Computed values

Crystal & Case & Functional & Remark & Result \\
\hline
Si$_{0.5}$Ge$_{0.5}$(100)(2×1) with one Cl per dimer atom & etch step (*Ge)2GeCl2 + HCl(g) → (*Ge)GeCl3 + *GeH (HCl breaking the Ge-Ge back bond; once the site has reacted with 1 Cl2), at a site where one Ge atom starts bonded to Cl at 2.14, Cl at 2.25, Ge at 2.43, Ge at 2.53 Å, 1.22 nm² cell & r2SCAN+rVV10 & includes the strain of a crowded layer; one random arrangement of the alloy & germanium-chlorine distance in the transition-state geometry, for the bond that forms 2.55 Å; germanium-hydrogen distance in the transition-state geometry, for the bond that forms 2.70 Å; Cl-H separation at the saddle point (bond broken in the reaction) 1.31 Å; Ge-Ge distance at the transition state, a bond that the reaction breaks 3.84 Å; lower bound on the imaginary frequency of the transition state 218 cm^-1 \\
Si(111) covered by 1 ML H (one per top Si atom) & etch step (*Si)GeI3 + HCl(g) → *SiH + GeI3Cl(g) (HCl breaking the last Ge-Si back bond), 1.15 nm² cell & r2SCAN+rVV10 & - & germanium-chlorine distance in the transition-state geometry, for the bond that forms 2.74 Å; silicon-hydrogen distance in the transition-state geometry, for the bond that forms 1.78 Å; Cl-H separation at the saddle point (bond broken in the reaction) 1.85 Å; Ge-Si separation at the saddle point (bond broken in the reaction) 3.09 Å; lower bound on the imaginary frequency of the transition state 866 cm^-1 \\
dimer-reconstructed Ge(100)-(2×1) surface with each dimer atom capped by one Cl & etch step (*Ge)2GeCl2 + Cl(g) → (*Ge)GeCl3 + *Ge• (Cl• breaking the Ge-Ge back bond; once the site has reacted with 1 Cl2), 1.28 nm² cell & r2SCAN+rVV10 & includes the strain of a crowded layer & germanium-chlorine distance in the transition-state geometry, for the bond that forms 3.24 Å; Ge-Ge distance at the transition state, a bond that the reaction breaks 2.53 Å; lower bound on the imaginary frequency of the transition state 28 cm^-1 \\